First-principles data

According to SOGGA11, GaScInN3 (space group Cc) (remark: doubtful: it includes the strain energy of another functional's geometry) has a formation energy referenced to the Imm2 phases of GaIn$_{2}$N$_{3}$ and GaSc$_{2}$N$_{3}$ of -6.286 meV/atom.